1. (112) AlGaZrGe surface [No. 119]: r2SCAN specific surface energy 1.1 J/m2
2. Al$_2$AgAsS$_2$ [No. 36]: HSE06 calculated energy gap 2.4 eV